DFT results

| Formula | Symmetry | Case | Method | Remark | Incompressibility [GPa] |
|---|---|---|---|---|---|
| RaP2O6 | P-31m | - | r2SCAN | - | 147 |
| Ti₂V₂C₃N | No. 166 | - | r2SCAN | - | 300 |
| Cd₄GeSiO₈ | No. 10 | - | MACE-MPA-0 (machine-learned potential) | - | 154 |
| Nb₃MoC₄ | No. 139 | on the lattice of Zr3MoC4 | PET-MAD-S 1.6 (machine-learned potential) | - | 216 |
| MgScIn6 | P4/mmm | - | r2SCAN | - | 54 |
| ScCu₃P₂ | No. 164 | - | PBEsol | - | 134 |
| TiNb₂Mo₉ | No. 71 | - | PBEsol | - | 250 |
| IrSF | No. 156 | - | LDA | doubtful: it relaxed to a cell whose proportions differ from the given one's by over 8% | 86 |
| CdSrPBr | No. 160 | - | PET-OMat-S (machine-learned potential) | - | 20 |
| In3P2As | Immm | - | SevenNet-l3i5 (machine-learned potential) | - | 69 |
| CdY | No. 221 | - | r2SCAN | - | 62 |
| Fe₃CuN | No. 221 | - | PET-OMat-S (machine-learned potential) | - | 98 |
| ZrRhAl | No. 189 | - | PBEsol | - | 161 |
| Hf₄Ta₄MnRu₇ | No. 215 | - | PBEsol | - | 241 |
| LaYCo₂CSi₂ | No. 8 | - | PET-OMat-S (machine-learned potential) | - | 95 |
| Sn₅GePb₄ | No. 8 | - | MACE-MPA-0 (machine-learned potential) | - | 29 |